Calculated properties

r2SCAN+rVV10 predicts that the etch step (*Si)2(*SiH)SiH + Br(g) → (*Si)2(*SiH)Si• + HBr(g) (Br• taking H) on hydrogen-passivated Si(100)-2×1 surface with one hydrogen atom on each dimer atom (1.18 nm² cell) (remark: its k-points omit Γ, so the gap may be too wide) has a highest occupied level of the slab (before the step, relative to vacuum) of -5.26 eV, a lowest unoccupied level of the slab (before the step, relative to vacuum) of -3.56 eV, a highest occupied level of the slab (after the step, with any gaseous product gone, relative to vacuum) of -5.10 eV and a lowest unoccupied level of the slab (after the step, with any gaseous product gone, relative to vacuum) of -3.97 eV.

r2SCAN+rVV10 gives the reaction O-Sn(OMe)3* + H2O → O-Sn(OH)(OMe)2* + MeOH (co-reactant's ligand exchange; following O-H* + Sn(OMe)4 → O-Sn(OMe)3* + MeOH; the grafted Sn is bonded to one O and one OH of the surface) on α-cristobalite SiO2(101) at a hydroxyl coverage of 4.9 nm⁻² (one OH per silanol Si) (1.63 nm² cell) a highest occupied level of the slab (after the step, with any gaseous product gone, relative to vacuum) of -7.21 eV, a lowest unoccupied level of the slab (after the step, with any gaseous product gone, relative to vacuum) of -2.78 eV and a change in the cell's outward dipole (after the step, with any gaseous product gone, from the surface before the step) of -0.03 e Å.